Computed values

Q: What does r2SCAN on HSE06 geometries give for a Cr_Si center in 4H-SiC (4H polytype, charge +1, spin 1/2, on the hexagonal site of Si, about C1 symmetry)?
A: The total carbon spin population is -0.24 electrons, the total chromium spin population is 1.17 electrons and the total silicon spin population is 0.07 electrons.